Simulation summary

When orthorhombic MgZnO2 (Pmc2₁) doped with H at 1.56% of the O sites, i.e. 6.6×10²⁰ H per cm³ (ordered alloy, periodic array of neutral dopants, site beside 2 Mg and 2 Zn, at the undoped r2SCAN lattice, site symmetry m, no spin-orbit coupling) is calculated with LAK on r2SCAN geometries (remark: the same calculation in HSE06 missed its lab check; another form is close in energy, and other methods may prefer it), the calculated change in Eg with doping (host-like valence edge to host-like conduction edge) is 0.100 eV.